Computed values

crystal & space group & functional & net magnetic moment μ [Bohr magnetons per atom] \\
\hline
K3TeF & No. 221 & r²SCAN+rVV10 & 0.00 \\